First-principles data

Al0.9Zr0.1O1.33N0.15 on SiGe | r²SCAN with hybrid band edges (remark: a learned potential made the glass; this method failed its lab check) | electron barrier height: 2.178 eV | hole barrier height: 3.475 eV
lutetium contact on aluminum nitride (10-10) | r²SCAN with HSE06 band edges (remark: this method failed its lab check) | ΦBn: 2.58 eV | ΦBp: 3.03 eV
Ti2Pd3 contact on silicon(111) | r²SCAN with HSE06 band edges (remark: this method failed its lab check) | ΦBn: 0.47 eV | ΦBp: 0.65 eV
scandium monosilicide contact on InAlP2(001) | r²SCAN with HSE06 band edges (remark: this method failed a lab check: a barrier's change between two contacts on one III–V crystal; this method failed a lab check: a barrier's change between two nitrides or other such compounds on Si or Ge) | ΦBn: 0.87 eV | ΦBp: 1.36 eV
Rh2Si contact on cadmium telluride (001) | r²SCAN with HSE06 band edges (remark: this method failed a lab check: a barrier's change between two contacts on one III–V crystal; this method failed a lab check: a barrier's change between two nitrides or other such compounds on Si or Ge) | ΦBn: 0.75 eV | ΦBp: 0.49 eV
cobalt monosilicide contact on SiGe(100) | r²SCAN with HSE06 band edges | ΦBn: 0.81 eV | ΦBp: 0.22 eV
palladium silicide contact on gallium phosphide (110) | r²SCAN with HSE06 band edges (remark: this method failed a lab check: a barrier's change between two contacts on one III–V crystal; this method failed a lab check: a barrier's change between two nitrides or other such compounds on Si or Ge) | ΦBn: 1.29 eV | ΦBp: 0.94 eV
Mg(0001) on Si3N4(10−10) (β-silicon nitride structure) | r²SCAN+rVV10 with HSE06 band edges | ΦBn: 2.97 eV